First-principles data

RhCoCuNi (space group Pmm2), Pmm2 order with 100% unlike pairs
functional: AM05
remark: doubtful: it includes the strain energy of another functional's geometry
energy relative to the Pmm2 ordering with 50% unlike pairs: -28.55 meV per atom